DFT results

1. Mo(110), with half a layer of O in threefold hollows (2×1), band of the symmetric N-H stretch of weakly hydrogen-bonded NH2 bonded to two Mo (one mode per cell) at the reacting site after the step NH3 → NH2* + H* (NH3 dissociates at a bond to H), 1.1 nm² cell: r2SCAN+rVV10 (remark: not checked against measurements; the product may have lower forms) per-cell infrared absorption intensity for light polarized normal to the surface 6.8 km/mol
2. Ge atom inserted into amorphous Ta₅₀C₂₅N₂₅, seeded in the largest open-volume sites and relaxed, site-averaged: r2SCAN meta-GGA (remark: not checked against measurements; a learned potential made the glass; the glass settled further at some sites) solution energy with respect to elemental bulk Ge 1.06 eV
3. Si(111), with one F on each top Si atom, after adsorbing 3.5 F per nm², 1.15 nm² cell: r2SCAN+rVV10 (remark: a rebuilt layer, which a real surface needn't reach) N_broken (back bonds, per cell) 7
4. clean platinum (111) surface, ordered monolayer of the carboxylic acid C7H6O2 (R-COOH → RCOO* + ½ H2, R = phenyl), molecular coverage 5 nm⁻², 2 per periodic cell: rev-vdW-DF2 (remark: not checked against measurements) per-molecule reaction energy ΔE_r (from the uncoated surface and gaseous reactant, ΔE_r < 0 favorable) -0.62 eV, grafting energy per unit area from the vapour onto the ungrafted surface (negative = favourable) -3.1 eV/nm², bare-substrate work function 5.96 eV
5. HfH(NH2)CpCl2 adsorbed on Hf/N-terminated HfN(100): rev-vdW-DF2 smallest bond length between Hf of the adsorbate and N of the surface 2.40 Å, shortest hafnium-hafnium bond from adsorbate to surface 3.25 Å, smallest bond length between Cl of the adsorbate and Hf of the surface 2.55 Å, smallest bond length between H of the adsorbate and Hf of the surface 1.96 Å, smallest bond length between N of the adsorbate and Hf of the surface 2.22 Å, maximum Hf–C bond distance in the adsorbate 2.58 Å
6. α-alumina [R3̄c], Hf-for-Al substitution next to an O-site vacancy, charge state +1: r2SCAN meta-GGA (remark: the vacancy's electrons may be shared out unevenly) Bader effective charge of an individual O atom at a distance of 2.7 Å from the defect center -1.69 e, 2-atom average of the O net atomic charge (Bader) at 2.8 Å from the defect center -1.68 e, Bader effective charge of an individual O atom at a distance of 2.9 Å from the defect center -1.67 e, O QTAIM charge (single atom, 3.0 Å from the defect centre, lower-valued of 2 site types there) -1.68 e, Bader charge of one O atom 3.0 Å from the defect center (higher value of the 2 types at that distance) -1.60 e, Bader effective charge of an individual O atom at a distance of 3.2 Å from the defect center -1.70 e
7. reaction CH* → C* + H* on Ni-terminated δ-Ni2Si(100) (axes b < a < c) precovered with 13.4 Si per nm², slab cell with a surface area of 1.05 nm²: harmonic transition-state theory on optB88-vdW//rev-vdW-DF2 (remark: the same calculation in rev-vdW-DF2 missed its lab check on clean surfaces' barriers; the surface itself rearranges) log10(k_rev/s⁻¹) at 300 °C, per site at unit coverages 1.5
8. vacancy on the Ge site near the interface of HfO₂/SiO₂ on Si₀.₇₅Ge₀.₂₅(001) pseudomorphic to Si, interface 4 (SiO₂ at the lower (001) face of Si₀.₇₅Ge₀.₂₅), 7.3 Å into Si₀.₇₅Ge₀.₂₅, bonded to 1 Ge + 3 Si: r2SCAN meta-GGA (remark: one site in one model; the defect moves or rebonds away from this site; not converged with the cell's size; the same calculation in HSE06 missed its lab check) E(0/-1) − E_V, with E_V of Si₀.₇₅Ge₀.₂₅ 0.12 eV, E(-1/-2) − E_V, with E_V of Si₀.₇₅Ge₀.₂₅ 0.37 eV